First-principles data

According to DFT-r2SCAN, Au9MgK2 (P2/m, monoclinic) has a total magnetic moment per atom of 0.00 Bohr magnetons per atom.

At the DFT-r2SCAN level, AlInCdGeP4 (I-4, tetragonal) shows a compression modulus of 77 GPa.

At the r2SCAN+U level, ThV2O7 (P21/m) shows an E_f of -2.90 eV per atom.

At the DFT-r2SCAN level, ilmenite-type MgGeO3 shows an optical dielectric constant calculated with r2SCAN of 3.36.

At the r2SCAN+U level, MnCaF4 (P4/mmm, tetragonal) shows a theoretical direct band gap of 5.12 eV.

At the r2SCAN+rVV10 level, a (100) slab of CuPSe2 (Pbcn, orthorhombic) shows a γ_surf of 0.15 J m-2.

According to DFT-HSE06, Ag2TeO2F4 (Pbcn, orthorhombic) has a theoretical direct band gap of 2.15 eV and a theoretical Eg^SOC of 2.06 eV.

At the r2SCAN+rVV10 level, Na2Si7As6 (C2/m, monoclinic) shows an E_f of -0.23 eV per atom.

At the a learned potential, on slabs that it relaxed and DFT didn't level, NbBO4 (I41/amd) shows an area-weighted surface energy of the Wulff shape (MLIP-relaxed slabs, no DFT relaxation) of 1.20 J m-2, a fractional contribution of the dominant facet family to the Wulff surface area, using MLFF-relaxed rather than DFT-relaxed slabs of 66 %, a Wulff shape flatness (MLIP-relaxed slabs, no DFT relaxation) of 1.45, an elongation of the Wulff polyhedron based on surface slabs relaxed by a machine-learned force field instead of DFT of 1 and a Wulff shape sphericity (MLIP-relaxed slabs, no DFT relaxation) of 0.89.

According to r2SCAN+rVV10, a (0001) slab of 8H-SiC (P6_3mc, hexagonal) (remark: may be polar) has a γ_surf of 4.47 J m-2. As measured, SiC (phase not stated) has a mean surface energy of 2.8 J/m² (ceramic).

At the derived from HSE06, and from the study of self-trapping (r2SCAN+rVV10, with the carrier's self-interaction removed), with any spin-orbit correction level, Si3S5 (P-1) shows a theoretical band gap (including any spin-orbit correction) minus the self-trapped hole level depth of 1.70 eV.

According to DD-r2SCANH with spin-orbit coupling, LiYS2 (R-3m) has a theoretical energy gap of 3.41 eV.

According to DFT-r2SCAN, Pd2NiTe2 (Ibam, orthorhombic) has a compression modulus of 97 GPa.

According to DFT-r2SCAN, the (101) surface of Zr3TaC4 (C2/m) has a γ_surf of 1.64 J m-2.

At the r2SCAN+D4 level, MoTa3S6 (P6_322, hexagonal) shows a compression modulus of 120 GPa.

At the DFT-r2SCAN level, ScLiTe2 (R-3m, rhombohedral) shows a crystal density of 4.86 g/cm3, a decomposition energy (negative if stable) of 16 meV per atom and a cohesive energy (E_coh) of 3.92 eV per atom.

According to r2SCAN+rVV10, Ba2Sr2O7 (P4/mmm, tetragonal) has an average volume per atom of 15.9 A^3/atom.

At the DFT-r2SCAN level, Lu15In4HfN20 (R3m) shows a total magnetic moment per atom of 0.00 Bohr magnetons per atom.

At the the study of doping limits (r2SCAN+rVV10, against HSE06's band edges) level, Al3SbTe3 (Pmn2_1, orthorhombic) shows a VBM-referenced Fermi energy at the hole-doping limit of 0.79 eV, a CBM energy minus n-type Fermi-level pinning energy of 0.17 eV and a lower of the n-type and p-type doping limits of 0.17 eV.

According to DFT-r2SCAN, the (001) surface of Be2SnSiP4 (I-4) has a γ_surf of 1.21 J m-2.

According to DFT-r2SCAN, a neutral V(S) center in Sr2Ba2NaSiS4 (I-4, tetragonal) has a net magnetic moment of the vacancy supercell relative to the pristine supercell of 0.00 μ_B.

At the r2SCAN+rVV10 level, a (110) slab of SnPbPt2Th2 (P-4m2, tetragonal) shows an ionization potential (semilocal DFT) of 4.25 eV and a χ (semilocal DFT) of 3.74 eV.

At the DFT-r2SCAN level, a (130) slab of IrSc3O (Cmcm, orthorhombic) shows a WF of 3.59 eV.

At the r2SCAN+rVV10 level, LiOH·H2O (C222_1, orthorhombic) shows an E_f of -1.38 eV per atom. As measured, LiOH(H2O) (C2/m) has a formation enthalpy of -788.3 kJ/mol, or -1.362 eV/atom (298 K).